Computed values

TiIr₂In (space group I4/mmm, tetragonal); PBEsol+DMFT; maximum long-time d-shell magnetic moment in the paramagnetic phase: 0.091 μB; largest instantaneous d-shell magnetic moment: 1.513 μB
1T-titanium ditelluride, Ge_Ti defect, 1 out of 9; r²SCAN+D3(BJ)+SOC; near-Fermi-level density of states (DOS, window half-width ≈ 0.4 eV): 0.431 states/eV per atom
ordered MnSi₁.₅Ge₀.₅ (space group Amm2, orthorhombic); MS0; magnetic moment: 0.33 Bohr magnetons per atom
α-tungsten carbide, Nb_W defect, 1 out of 18; r2SCAN; near-Fermi-level density of states (DOS, window half-width ≈ 0.4 eV): 0.190 states/eV per atom
Ba₂Au₂Al₆Si₃ (space group I4mm, tetragonal), neutral V_Al defect (5-fold site), supercell size: 26 atoms; vdW-DF2; near-Fermi-level density of states (DOS, window half-width ≈ 0.4 eV): 0.347 states/eV per atom
Ni4ZnO5 (space group Immm), (001) surface, 21.9 Å film; HSEsol (remark: not the ground state; doubtful: this k-mesh is coarse for a metal); ionisation energy: 5.20 eV
ScAgSn (space group P6₃mc, hexagonal), Sb_Sn defect, 1 out of 12; HSE06; ΔE_sub: -0.01 eV
CaAuCu₄ (space group F-43m, cubic), neutral Nᵢ defect, 24-atom supercell, referenced to the pure elements; OFR2 (remark: doubtful: it includes the strain energy of another functional's geometry); ΔEf: 0.90 eV
Co₃Cu₄ (space group I4mm, tetragonal); r2SCAN; magnetic moment: 0.79 Bohr magnetons per atom
Ti₃Nb₃Pt₂ (space group R32, rhombohedral); r2SCAN; crystal density: 10.21 g/cm³; ⟨dNN⟩: 2.617 Å; unit cell dimension a: 7.197 Å; unit-cell parameter c: 8.838 Å; average nearest-neighbor distance around Ti (CN = 14): 2.955 Å
AuAlTe₂ (space group I-42d, tetragonal); PET-OMat-S+D3(BJ) (machine-learned potential); ΔHf: -0.20 eV atom⁻¹
Li2TlCl3 (space group Immm), (010) surface, 10.2 Å film; HISS; ionisation energy: 7.74 eV
strontium metasilicate (space group Pm-3m, cubic), Au_Si defect, 1 out of 8; r2SCAN; unit cell dimension a: 3.717 Å; avg. dopant–NN distance (6 neighbors): 2.023 Å; relative change in mean atomic volume: 4.971 %
Nb12MoAl3 (space group Pmmm), neutral Al vacancy (site 1 of 2), 32-atom cell, from the pure elements; r2SCAN; ΔEf: 4.34 eV
FrAt (space group Pm-3m), (110) surface, 13.2 Å film; HSE06; ⟨dNN⟩: 4.106 Å; slab thickness d between the centres of the outermost atoms: 10.17 Å; minimum interatomic distance: 4.084 Å
YSc₄Hf(010) surface (space group Amm2, orthorhombic), 9.8 Å thick layer; PBEsol; ⟨dNN⟩: 3.046 Å; slab thickness d between the centres of the outermost atoms: 8.568 Å; minimum interatomic distance: 2.889 Å